Simulation summary

Crystal  Symmetry  System  Method  Remark  Result
wet-etch reaction in which liquid water breaks the Si-Si bond of silicon modeled as a SiH$_2$(SiH$_3$)-SiH$_3$ cluster  -  pure water, 4 explicit water molecules added, direct reaction, no adduct formed  r2SCAN-D4/SMD//B3LYP-D4  this method missed its lab check; the change with temperature is unreliable  log10 of the pseudo-first-order Eyring rate constant per bond in s⁻¹ at 80 °C in pure water -6.2; log10 of the pseudo-first-order Eyring rate constant per bond in s⁻¹ at 160 °C in pure water -4.2
CuAu-I ordered InGaAs2  P-4m2  vacancy of Ga next to interstitial H, In and Ga in alternate (001) planes (the real alloy is mostly random), charge -2, Cs symmetry, local vibrational mode: the 3rd highest of 3, a bend or wag of H across its bond to As  r2SCAN  less sure, as it changed much with one k-point  fractional contribution of the defect's hydrogen atom to the kinetic energy of the mode 0.97; fraction of the mode's kinetic energy on one As atom 1.51 Å from the defect H atom 0.02; angle between the c axis and the displacement of the defect H atom 90 °
chlorinated monoclinic HfO$_2$($\bar{1}$11) with 2.3 terminal Cl per nm² and 6.9 bridging Cl per nm²  -  one impact of a neutral 15 eV Ar atom, incident along the normal, aimed at a point 0.1 Å from the highest atom, which is Cl, on a line that passes 0.07 Å from Cl 2.1 Å above the top and 0.70 Å from Hf 0.2 Å below the top, slab at 0 K, depths below the host's highest atom, negative above it  r2SCAN molecular dynamics  one trajectory, not a mean  projectile depth position (t = 1.3 fs) -5.84 Å; projectile depth position (t = 8.9 fs) -5.19 Å; projectile depth position (t = 16.6 fs) -4.55 Å; projectile depth position (t = 26.1 fs) -3.86 Å; projectile depth position (t = 29.8 fs) -3.68 Å; projectile depth position (t = 64.9 fs) -3.71 Å
α-cristobalite SiO$_2$(101) surface with 4.9 single silanol groups per nm²  -  band of the symmetric Si-C stretch of CH3 bonded to Si (mixed with the symmetric Si-O stretch of O bonded to two Si; one mode per cell) at the reacting site before the step O-SiMe3* + [AlMe2(OiPr)]2 → O-Al2Me3(OiPr)2* + SiMe4 (earlier: SiMe3(NMe2) binds at O-H and loses NMe2 as HNMe2), 1.6 nm² per periodic cell  PBEsol  -  average length of the stretching bonds 1.864 Å
α-Al2O3  R-3c  Ta on Al's site, neutral, 2 unpaired electrons  PBEsol  sensitive to a small gap between the defect's levels  on-site IFC of Ta (softest axis) 27.0 eV/Å²; middle eigenvalue of the on-site force-constant matrix of Ta 31.9 eV/Å²; Ta self-force constant along the stiffest principal axis 34.0 eV/Å²
amorphous InZnO_x (In/Zn = 1/2)  -  nearest metal to an H on metal at interstitial H (charge -1)  r2SCAN ΔSCF  not checked against measurements; a learned potential made the glass; without the cell's charged background, about 0.2 eV higher per unit of positive charge; some sites may ionize in a larger cell; some sites aren't minima in HSE06; some sites include a lasting rearrangement of the glass; most sites probably have a lower form  mean shift in Zn 2p core-electron binding energy (ΔCEBE) across 24 sites where the atom is zinc, measured from that element's average in the defect-free film 0.05 eV; lowest Zn 2p binding energy shift among 24 Zn sites with respect to the Zn average in the defect-free film -0.35 eV; Zn 2p chemical shift with respect to the average Zn 2p binding energy in the defect-free film, highest of 24 sites where that atom is zinc 0.46 eV; Zn 2p XPS binding energy shift from the zinc average of the defect-free film, mean of the 15 sites coordinated to 3 O and 1 H 0.10 eV; Zn 2p XPS binding energy shift from the zinc average of the defect-free film, mean of the 9 sites coordinated to 4 O and 1 H -0.04 eV
Ge–Ge bond oxidation in Ge(GeH$_3$)(OH)$_2$-GeH$_3$ (a germanium cluster model) by Br$_2$ in aqueous solution  -  one-step oxidation, [etchant] = 1 M, 3 extra explicit H2O  r2SCAN-D4/SMD//B3LYP-D4  this method missed its lab check; ωB97M-V's barriers for Ge and SiGe are far above those from measured etch rates  largest free energy barrier at 25 °C measured from the reactants or any preceding minimum 42.5 kJ/mol; log₁₀(k$_{TST}$/s⁻¹) per bond (25 °C, [etchant] = 1 M) 5.3
disilicon dinitride oxide (Si$_2$N$_2$O)  -  Si recoil, sinoite structure, c < b < a, PKA with 3 N and 1 O nearest neighbours, 200 atoms at 0 K, launch direction [0.4 -1 0.14] lying 32° from the nearest bond, closest pass 0.5 Å to the Si atom 3.0 Å ahead, a single trajectory at a recoil energy of 56.3 eV  r2SCAN  not checked against measurements  trajectory's peak potential energy above that of the defect-free crystal 43.69 eV